Simulation summary

According to ωB97X-D3(BJ), the transition state of the gas-phase oxidative addition IrH(PF3)3 + HCl → IrH2Cl(PF3)3 (singlet path) has a magnitude of the imaginary wavenumber of 550 cm-1 and a Hirshfeld charge of the first reactant fragment of 0.04 e. According to harmonic transition-state theory on r2SCAN+rVV10//rev-vdW-DF2, the reaction SiClF3* → SiF3* + Cl* on Ni/Si-terminated NiSi(010) (axes b < a < c) (remark: the same calculation in rev-vdW-DF2 missed its lab check on barriers) has a log10 k$_f$(200 °C) in s⁻¹ of 7.6, a log10 k$_f$(300 °C) in s⁻¹ of 8.4, a log10 k$_f$(400 °C) in s⁻¹ of 8.9, a 300 °C reverse rate constant per site at unit coverages, log10(k/s⁻¹) of -1.5 and a reactive sticking coefficient at 300 °C (log10) of -4.8. At the HISS level, interstitial H in amorphous In-Sn oxide (In:Sn = 5:1) (Fermi level at the conduction band minimum, against ½H2) (remark: a learned potential made the glass; not checked against measurements) shows a standard deviation among samples of the formation energy at the energetically most favorable site, charge +1 of 0.07 eV and a standard deviation among samples of the energy of formation at the energetically most favourable site for charge -1, considering only hydridic H at charge -1 of 0.30 eV. According to RPBE//rev-vdW-DF2, the reaction Ta((CH3)3CN)(N(CH3)2)3(NH2)* → Ta((CH3)3CN)(N(CH3)2)3* + NH2* on N-terminated ε-TaN(10-11) (remark: this method puts whole depositions too far uphill) has a reaction energy at infinite separation of the adsorbed species of -1.26 eV. At the RPBE on r2SCAN geometries level, magnesium diffusion via vacancies in tantalum hemicarbide (Ta$_2$C) (space group P$\bar{3}$m1) (Ta sublattice, paired with V_Ta, rich limits at the elemental references or the onset of spontaneous vacancy formation, other compounds not considered) (remark: the same calculation in r2SCAN missed its lab check; diffusion in real samples may be far faster) shows an activation energy for diffusion including vacancy formation in the tantalum-rich limit of 8.00 eV and an activation energy for diffusion including vacancy formation in the carbon-rich limit of 7.01 eV. At the rev-vdW-DF2//r2SCAN+rVV10 level, the removal of one surface atom as GeO(g) on Cl-terminated Ge(111) (one Cl per top Ge) with 21.7 O per nm² adsorbed (1.25 nm² slab cell) (remark: not checked against measurements; a rebuilt layer, which a real surface needn't reach; an upper bound) shows a lowest-energy removal cost among the sites examined, any ligands taken off the surface of 6.35 eV. At the optB88-vdW on rev-vdW-DF2 geometries level, an ordered monolayer of the sulfonic acid C8H18O3S (R-SO3H → RSO3* + ½ H2, R = octyl) on bare (111)-oriented rhodium surface (surface density 4.6 molecules per nm², 2 in each cell) (remark: not checked against measurements) shows a reaction energy per molecule relative to the uncoated surface and gas-phase molecules (negative = favorable) of -2.13 eV. According to HSE06 ΔSCF on r2SCAN+rVV10 geometries, a C atom (in C8H19HfO3; bonded to 3 H and C; one of 6 alike) of the adsorbed product of the step O-Hf(OtBu)3* + H2O → O-Hf(OH)(OtBu)2* + tBuOH (earlier: Hf(OtBu)4 binds at O-H and loses OtBu as tBuOH) on hydroxylated m-HfO$_2$($\bar{1}$11) with terminal and bridging OH coverages of 2.3 and 2.3 nm⁻² (adsorbed at a surface density of 0.76 × 10¹⁴ per cm²) (remark: its lab check passed, but had no case like this; the product may have lower forms) has a C 1s core ionization energy (relative to the vacuum level of the surface with no adsorbate, calibrated using one experimental peak) of 290.35 eV. According to r2SCAN, an extra Rh atom in amorphous TeO2 (charge +3, Fermi level at mid-gap, mean over cells' lowest sites) (remark: not checked against measurements; a learned potential made the glass) has an E$_{sol}$ vs. bulk Rh of 1.70 eV and a solution energy relative to an isolated Rh atom of -3.71 eV. According to r2SCAN, a complex of a lithium interstitial and a substitutional silver impurity at the zinc site in zinc oxide (ZnO) (charge 0, Cs symmetry, local vibrational mode: the 4th highest of 6, in a phonon gap) (remark: its lab check passed, but had no case like this) has a harmonic wavenumber shift Δν for ¹⁸O-for-¹⁶O substitution at a neighboring oxygen atom of -4.2 cm-1. According to r2SCAN+rVV10//rev-vdW-DF2, solid Cu(C5H2F7N2)2 (C5H2F7N2 has SMILES N=C(C(F)=C([NH-])C(F)(F)F)C(F)(F)F) (molecular crystal, space group P-1, 4 formula units per primitive cell) (remark: the same calculation in rev-vdW-DF2 missed its lab check on differences between like compounds; melting and decomposition are ignored) has a log10 of the vapor pressure in Pa at 25 °C of -7.5, a log10 of the vapor pressure in Pa at 50 °C of -5.5, a log10 of the vapor pressure in Pa at 100 °C of -2.4, a log10 of the vapor pressure in Pa at 150 °C of -0.1 and a T$_{sub}$ at a vapor pressure of 1 Torr of 485 K. According to r2SCAN, C on Hf's site near the interface of amorphous HfO2 on amorphous InGaZn4O7 (1.2 Å into the amorphous HfO2 from interface 1, at a site bonded to 5 O) (remark: one site in one model; includes a wider rearrangement of the stack; involves a charge at which the stack's own anions bond to each other; the same calculation in HSE06 missed its lab check) has an effective U for charge state +1 of -1.07 eV. According to r2SCAN, decohesion between adjacent (110) planes in aluminum phosphide (AlP) (space group F$\bar{4}$3m) (separated between two adjacent mixed Al–P layers, originally 1.94 Å apart) has a broken-bond density of 9.4 per nm² and a longitudinal elastic constant normal to the plane of 170 GPa. According to ωB97X-D3(BJ), the gas-phase abstraction Rh(EtCp)(CO)2 + Cl → Rh(cyclo[C(CHCH3)CHCHCHCH])(CO)2 + HCl has a ΔS$_r$(T = 298 K, P = 1 bar) of 31.7 J/(mol K) and a reaction zero-point energy change ΔE$_{ZPE}$ of -20.0 kJ/mol. At the HSE06 level, a complex of a substitutional zinc impurity at the aluminum site and a substitutional yttrium impurity at the aluminum site in aluminum nitride (AlN) (charge 0, spin 1/2, about Cs symmetry, nucleus: Al with 4 N at 1.85 to 1.91 Å, 3.38 Å from the atom with the most spin, mean of 2 alike) shows a Voronoi spin population of the atom of -0.002 electrons and a local p-channel spin population (PAW-sphere projection) of -0.001 electrons. At the rev-vdW-DF2 level, the band of the Zr-Cl stretch of Cl bonded to Zr (one mode per cell) at the reacting site before the step O-ZrCl3* + H2O → O-ZrCl2(OH)* + HCl (earlier: ZrCl4 binds at O-H and loses Cl as HCl) on amorphous InGaZnO$_4$ with a surface OH density of 6.9 nm⁻² (1.2 nm² per periodic cell) (remark: one small patch, and a learned potential made the glass; other bonds also changed, which the equation doesn't show) shows an average bond length for the stretching mode of 2.352 Å. At the ωB97M-V/SMD//B3LYP-D4 level, the aqueous cleavage of the Si-O bond of Si-OH at a corner of the cage Si4O6, whose other corners bear H (a cluster model of SiO2) by acid hydrolysis with H3O⁺ (extra explicit waters: 3, etchant: 1 M, mechanism: associative) (remark: this method missed its lab check; the change with temperature is unreliable; probably too high, as the hydronium must stay beside the bond) shows a Δ‡G at 80 °C (greatest increase from the reactants or any preceding local minimum) of 85.8 kJ/mol, a log10 of the reaction rate per bond in 1/s from the Eyring equation at 80 °C with 1 M etchant of 0.2, a Δ‡G at 160 °C (greatest increase from the reactants or any preceding local minimum) of 102.4 kJ/mol and a log10 of the reaction rate per bond in 1/s from the Eyring equation at 160 °C with 1 M etchant of 0.6. According to r2SCAN, interstitially incorporated Ru in amorphous CaMgSi$_2$O$_6$ (charge state -1, averaged over the lowest-energy site in each cell) (remark: a learned potential made the glass) has a net atomic charge of Ru from Bader analysis of -0.47 e and a net spin moment of 1 Bohr magnetons. At the r2SCAN level, an O atom (bonded to 1 In, 1 Ga and 1 Zn; 2.64 Å from the defect) at interstitial H (charge -1; as a hydroxyl; nearest metals In at 2.5 Å, Zn at 2.6 Å, In at 2.7 Å, In at 2.7 Å and Zn at 2.8 Å) in amorphous mixed oxide of indium, gallium and zinc in the atomic proportions 1:2:1 (remark: such values missed their lab check; a learned potential made the glass; it may ionize in a larger cell; metals trap two of the electrons, and in HSE06 such forms are almost never as stable as charge +1; includes a lasting rearrangement of the glass) shows an oxygen-17 quadrupolar coupling C_Q of 4.71 MHz and an EFG asymmetry parameter η of 0.70. According to harmonic transition-state theory on rev-vdW-DF2, the reaction Si2H6* → SiH3SiH2* + H* on Mo(321) precovered with 5.4 Si per nm² (1.11 nm² cell) (remark: this method missed its lab check on clean surfaces' barriers; an adsorbate has partly split; it may split as it lands) has a log10 k$_f$(200 °C) in s⁻¹ of 11.9, a log10 k$_f$(300 °C) in s⁻¹ of 12.1 and a log10 k$_f$(400 °C) in s⁻¹ of 12.3. According to HSE06, a complex of a substitutional gallium impurity at the magnesium site and a substitutional gallium impurity at the magnesium site in magnesium oxide (MgO) (charge +1, spin 1/2, about C2v symmetry, nucleus: Ga with 6 O at 2.07 to 2.27 Å, part of the defect and with the most spin) (remark: this charge is never the stable one; the isotropic part lacks core polarization) has a gallium-69 hyperfine parameter along the principal axis of weakest coupling of 7691 MHz, a middle principal value of A(⁶⁹Ga) by magnitude of 7693 MHz and a ⁶⁹Ga A-tensor eigenvalue of largest magnitude of 7710 MHz. According to ωB97M-V/SMD//B3LYP-D4, the aqueous reaction H2O + Si(OH)2(CH2OH)(OSiH3) → Si(OH)3(CH2OH) + SiH3(OH) (undissociated molecules at 1 mol/L in pure water, no explicit solvent) (remark: checked against only a few measurements) has a ΔG$_{rxn}$ at 25 °C of 6.1 kJ/mol and an electronic reaction energy of 20.7 kJ/mol. At the r2SCAN level, an extra Sn atom in amorphous W36Si14N50 (relaxed from the largest voids, mean over sites) (remark: this method missed its lab check; a learned potential made the glass; an estimate, as the glass settled further at some sites; other atoms move most in some hops; some hops don't start from their lowest state; single hops understate the barrier to diffusion) shows a transition-state solution energy for the easiest hop, relative to bulk tin of 3.39 eV. According to r2SCAN, an O atom (bonded to 3 Ga; 3.90 Å from the defect) at an O vacancy holding two H (charge +2; as one H on metal and a hydroxyl; the missing O was bonded to 2 Ga and 1 Zn; nearest metals Ga at 1.8 Å, Ga at 2.1 Å, Zn at 2.5 Å, Ga at 2.9 Å and Ga at 3.1 Å) in amorphous Ga-Zn oxide (Ga:Zn = 5:1) (remark: not checked against measurements; a learned potential made the glass; without the cell's charged background, about 0.2 eV higher per unit of positive charge; with the core hole its sign may differ) has a ΔE$_B$(O 1s, initial state) with respect to the pristine-film O average of 0.20 eV and an initial-state O 1s core-level shift (CLS) from the same atom's binding energy in the pristine structure of 0.00 eV. According to LC-ωPBE-D3(BJ)/SMD//B3LYP-D4, the aqueous cleavage of the Nb-N bond of NbO(OH)2-NHNbO(OH)2 (a cluster model of the oxidised surface of a nitride of Nb) by OH⁻ (3 further explicit waters, etchant at 1 mol/L, hydrolysis) (remark: this method missed its lab check; includes the metal's uptake of water; the metal may hold too few waters; forms with a further bridge, which can be much lower, were left out) has a ΔG(separated reactants → TS) at 25 °C for Nb–N rupture of -93.3 kJ/mol and a ΔG(separated reactants → product complex) at 25 °C of -162.5 kJ/mol. At the r2SCAN level, a substitutional nickel impurity at the hafnium site in hafnium silicate (HfSiO$_4$) (space group I4$_1$/amd) shows a Ni–O nearest-neighbour bond length for charge -3 of 2.14 Å and a displacement of Ni from the lattice site in charge state -3 of 0.02 Å. At the r2SCAN level, H at an interstitial site in amorphous In-Ge oxide (In:Ge = 5:1 at. ratio) (charge +1, hydroxyl O bonded to In at 2.13, 2.19 and 2.29 Å, next O at 1.66 Å from H) (remark: a learned potential made the glass; this method's wavenumbers just missed their lab check) shows a harmonic ν(O-H) of 3150 cm-1, a bond length d(O-H) of 0.993 Å and a Q$_B$(H) of 0.61 e. According to HSE06-D3(BJ)//r2SCAN+rVV10, the reaction La(N2H4)2* + 3 Cl* → La vacancy + LaCl3(N2H4)2(g) at a top La atom (originally bonded to 8 Cl) on LaCl$_3$(10$\bar{1}$0) facet (1.96 nm² slab cell) (remark: not checked against measurements; a state may be metastable) has a ΔE$_{des}$ of the etch product of 4.59 eV. According to optB88-vdW on rev-vdW-DF2 geometries, an ordered monolayer of the carboxylic acid C9H18O2 (R-COOH → RCOO* + ½ H2, R = octyl) on unmodified ZrN (100) surface (remark: not checked against measurements; a small difference, which magnifies errors) has a reaction energy per additional molecule as coverage goes from 3.18 to 3.82 nm⁻² (negative if favourable) of -4.2 eV and a reaction energy per additional molecule as coverage goes from 3.82 to 4.77 nm⁻² (negative if favourable) of -4.1 eV. According to RPBE//r2SCAN+rVV10, the reaction AsH3(g) + Cl* → AsH2* + HCl(g) (exchange with a surface group; the molecule's H atom bonds to the surface group's Cl atom, and the rest of the molecule stays on the surface) at a surface Ga atom on otherwise clean GaAs(001) with the α variant of the centred 4×4 reconstruction (H adsorbed on an adjacent As atom, dimer at the centre of its block, A = 1.28 nm²) (remark: not checked against measurements; includes a rearrangement after desorption) has a product desorption energy of -0.59 eV. At the RPBE + harmonic transition-state theory on rescaled r2SCAN geometries and vibrations level, one fluorine atom introduced into the amorphous W$_{36}$Si$_{14}$N$_{50}$ structure (averaged over cells, tunneling neglected) (remark: not checked against measurements; the glass itself settled at a site, which makes this unsure; a most stable site has a host atom moved to another place, and a lower one may have been missed; a cell of the glass isn't fully settled; the settled glass's own saddles weren't calculated, which makes the barrier unsure; an unconverged hop may be higher; for H in metallic glasses such barriers are mostly above the measured ones; a learned potential made the glass; may be off by several orders of magnitude) shows a log₁₀ D (D in m²/s) at 25 °C of -65.3, a log₁₀ D (D in m²/s) at 100 °C of -53.5 and a log₁₀ D (D in m²/s) at 400 °C of -32.7. According to RPBE on rescaled rev-vdW-DF2 geometries, one phosphorus atom incorporated on the silicon sublattice of TiSi at 3.4 Å below the Si/Ti-terminated (210) face (axes labelled so that b < c < a) (remark: the same calculation in rev-vdW-DF2 missed its lab check on pure metals) has a substitutional impurity formation energy (μ_P set by gaseous PH$_3$ minus 3/2 H$_2$, μ_Si by bulk solid Si) of -0.36 eV and a seg. energy (ref. like site at depth 5.0 Å, negative favors this site) of -0.07 eV.